We ran HSE06 ΔSCF on r2SCAN+rVV10 geometries on an Al atom (bonded to O and 2 C, and to O of the surface) of intact adsorbed AlMe2(OiPr) on (0001)-oriented α-Al2O3 with its surface hydroxylated to 15.3 bridging OH per nm² (coverage 0.73 per nm²) (remark: not checked against measurements) and found that its Al 2p3/2 binding energy shift vs. gaseous dimethylaluminum isopropoxide (reference Al bonded to O and 2 C) is -2.29 eV.

We ran r2SCAN ΔSCF on r2SCAN+rVV10 geometries on a surface Al atom (bonded to 6 Ru and 4 Al, and to N of the adsorbate; level with the adsorbate-free surface's top heavy atom) beside intact adsorbed pyrrole on clean RuAl(110) (coverage 1.00 per nm²) (remark: its lab check passed, but had no case like this) and found that its Al 2p3/2 binding energy shift relative to the substrate peak is 0.65 eV, its initial-state component of the Al 2p3/2 binding energy shift with respect to the substrate line is 0.71 eV and its final-state (screening) contribution to the Al 2p3/2 binding energy shift from the substrate line is -0.06 eV.